DFT results

Hf₃SSe₅ (P3m1, #156) by rVV10 => formation energy per atom -1.34 eV atom⁻¹
elpasolite (NaK₂AlF₆) by HSE06 hybrid DFT => formation energy per atom -3.33 eV atom⁻¹
Mo₂C (dimolybdenum carbide) (P-31m, #162) by TM => formation energy per atom -0.18 eV atom⁻¹ [lab value: Mo2C (β, hexagonal, P63/mmc): formation enthalpy -46 kJ/mol (298 K)]
Be₂Zn₄S₂Te₃Se (C2, #5) by DFT (PBEsol) => formation energy per atom -0.54 eV atom⁻¹
Cs₃KTe₂ (P-4m2, #115) by PET-OMAD-S (machine-learned potential) => formation energy per atom -1.01 eV atom⁻¹
La₂PtCuP₂ (P-6m2, #187) by rMS-RPBEl => formation energy per atom -1.19 eV atom⁻¹
La₂NiGaC (P4/mmm, #123) by DFT-LDA (remark: doubtful: it includes the strain energy of another functional's geometry) => formation energy per atom -0.25 eV atom⁻¹
CaAgAl₄Ge₂ (R-3m, #166) by DFT (PBEsol) => formation energy per atom -0.27 eV atom⁻¹
LiMg3Zn6Al2 (R3m) by r2SCAN+D3(BJ) => formation energy per atom -0.13 eV atom⁻¹
NaRh₃B (P6/mmm, #191) by DFT-LDA (remark: doubtful: it includes the strain energy of another functional's geometry) => formation energy per atom -0.03 eV atom⁻¹
Sr₄Ag (Pm-3m, #221) by DFT (PBEsol) => formation energy per atom -0.07 eV atom⁻¹
Cu₆S₂Se (I4/mmm, #139) by HSE06 hybrid DFT => formation energy per atom -0.23 eV atom⁻¹